First-principles data

TiNbGe in I4/mmm; GGA-PBEsol; bulk modulus 155 GPa
Ca2Rh2Hg in Immm; GGA-PBEsol; bulk modulus 83 GPa
NbMoGe4 in #12; GGA-PBEsol; bulk modulus 167 GPa
SnCd2SSe2 in P3m1; GGA-PBEsol; bulk modulus 68 GPa
MgZnMo2N4 in #164; PET-OMat-S (machine-learned potential); bulk modulus 246 GPa
ZnSiSbAs in #24; GGA-PBEsol; bulk modulus 64 GPa
YFe2Si2 in #139; r²SCAN; bulk modulus 149 GPa
Zr8ZnCdGa2 in #89; PET-OMAD-S (machine-learned potential); bulk modulus 97 GPa
CdHg3F8 in Pm; GGA-PBEsol; bulk modulus 59 GPa
Rb2GeCl5Br in #107; GGA-PBEsol; bulk modulus 13 GPa
Be2HgZnSe4 in #156; PET-OMat-S+D3(BJ) (machine-learned potential); bulk modulus 63 GPa
SrTiPt2Al in I-4m2; PET-MAD-S 1.6 (machine-learned potential); bulk modulus 97 GPa
Mg6InSn in #187; MACE-MPA-0 (machine-learned potential); bulk modulus 40 GPa
AuCuIn2Te4 in #121; GGA-PBEsol; bulk modulus 51 GPa
Zr3PtCu2Zn3 in #189; PET-OMat-S (machine-learned potential) (remark: doubtful: it relaxed to a cell whose proportions differ from the given one's by over 8%); bulk modulus 127 GPa
Hf2SnS4Se2 in Cm; rVV10; bulk modulus 35 GPa
CdAlAsSe in #160; GGA-PBEsol; bulk modulus 61 GPa
La2PtTe in #166; rev-vdW-DF2; bulk modulus 63 GPa
SrNiCl6 in R-3m; GGA-PBEsol; bulk modulus 18 GPa
YAgAl in #189; GGA-PBEsol; bulk modulus 87 GPa
Sc4Ga2N in #139; PET-MAD-S 1.6 (machine-learned potential); bulk modulus 82 GPa
CdHg2ZnTe2S2 in #38; GGA-PBEsol; bulk modulus 51 GPa
Fe3Se in #63; GGA-PBEsol; bulk modulus 147 GPa
Zn3In3As2PTe3 in #8; MACE-MPA-0+D3(BJ) (machine-learned potential); bulk modulus 58 GPa